Calculated properties

r2SCAN+rVV10 predicts that the (10-11) surface of Sr2AuTe (R-3m) has an electron work function of 2.86 eV. r2SCAN predicts that the (210) surface of Ta5As4 (I4/m) has an electron work function of 3.88 eV. r2SCAN gives the tetragonal Al4 Cu1 Lu1(118) surface (I4/mmm) an electron work function of 4.01 eV. r2SCAN gives the cubic Al1 Sc2 Tc1(110) surface (Fm-3m) an electron work function of 3.75 eV. r2SCAN+rVV10 gives the (111) surface of La3RuN4F (I4/mcm) an electron work function of 2.22 eV. r2SCAN predicts that the (3-1-21) surface of ZrNb8 (P-31m) has an electron work function of 4.08 eV. r2SCAN gives the (11-3) surface of Sc5TiB8O2 (P2/m) an electron work function of 3.39 eV. PBEsol predicts that the cubic Be2 Pd1 Rh1(331) surface (Fm-3m) has an electron work function of 4.78 eV. r2SCAN gives the cubic Co2 Fe1 Ti1(110) surface (Fm-3m) an electron work function of 4.51 eV. r2SCAN predicts that the alpha-thorium disilicide(110) surface has an electron work function of 3.72 eV. r2SCAN gives the monoclinic Mg2 Rh1 Si2(001) surface (C2/m) an electron work function of 4.38 eV. r2SCAN gives the trigonal Ga3 Pt2(02-21) surface (P-3m1) an electron work function of 4.39 eV. r2SCAN gives the tetragonal Mo3 Ta1(111) surface (P4/mmm) an electron work function of 4.10 eV. r2SCAN predicts that the orthorhombic Pd4 S1 Sr5(010) surface (Immm) has an electron work function of 2.52 eV. r2SCAN+rVV10 predicts that the (116) surface of Hf2Si3 (I-4m2) has an electron work function of 4.09 eV. r2SCAN predicts that the tetragonal As1 In2 Se1(100) surface (P4/mmm) has an electron work function of 4.22 eV. r2SCAN predicts that the tetragonal Cr3 Si4(110) surface (I4/mmm) (no spin) has an electron work function of 4.45 eV. PBEsol gives the hexagonal C3 In1 Zr4(10-10) surface (P6_3/mmc) an electron work function of 3.66 eV. r2SCAN gives the fluorite-type PtSn2(110) surface an electron work function of 4.52 eV. r2SCAN predicts that the tetragonal Al2 Co4 Hf1 Mn1(112) surface (P4/mmm) has an electron work function of 4.55 eV. r2SCAN predicts that the cubic B1 Co6 Zr2(111) surface (Fm-3m) has an electron work function of 4.56 eV. r2SCAN gives the (10-11) surface of ZrNb6 (R-3) an electron work function of 3.80 eV. r2SCAN+D4 gives the (0001) surface of Bi2Po5 (R-3m) an electron work function of 4.43 eV. PBEsol predicts that the (331) surface of NiGa2 (Fm-3m) (no spin) has an electron work function of 4.57 eV. r2SCAN gives the orthorhombic Lu3 S4(100) surface (Cmmm) an electron work function of 3.54 eV. r2SCAN predicts that the (310) surface of spinel LiTi2O4 (Fd-3m) has an electron work function of 3.34 eV. r2SCAN+rVV10 gives the (010) surface of Sr2HfTaO6 (P21/c) an electron work function of 2.85 eV. r2SCAN gives the hexagonal Au2 Ba1(10-12) surface (P6/mmm) an electron work function of 2.94 eV. r2SCAN gives the (110) surface of TaWSi4 (P4/nmm) an electron work function of 4.15 eV. r2SCAN predicts that the rhombohedral Bi1 La7 P6 S2 Y2(2-1-16) surface (R-3) has an electron work function of 3.06 eV. r2SCAN predicts that the cubic Ge3 Nb12 Sb1(211) surface (Fm-3) has an electron work function of 3.79 eV. r2SCAN+rVV10 gives the cubic Pb1 Te1 Ti6(211) surface (Pm-3) an electron work function of 3.70 eV.